Within DFT-r2SCAN, wurtzite Al0.67Sc0.33N with Be on 2.08% of the cation sites and O on 2.08% of the anion sites (stress-free, one quasi-random Al31Sc16BeN47O cell) is found to have a stiffened longitudinal acoustic velocity along c of 8.82 km/s.
GaN (wurtzite), La content 8.33% of cation sites ((0001) film at +3% biaxial strain, one quasi-random Ga44La4N48 cell) was studied in DFT (LDA) (remark: not checked against measurements), where its stiffened longitudinal acoustic velocity along c equals 7.18 km/s.